Calculations on atomic C_ads on the (110) face of cubic W [Im-3m, cubic] (stepped (5 4 -1) surface without reconstruction, 11.6 Å terraces, step edges parallel to [1-11], C atoms 8.2 Å apart along the step, each bound at the step to 1 edge, 1 terrace and 2 step-bottom W atoms) with GGA-PBEsol yield a height h above the ideal (unrelaxed) step edge of -0.87 angstrom, a lateral offset from the unrelaxed step edge toward the lower terrace of 2.10 angstrom and a d_min(C-W) of 2.12 angstrom.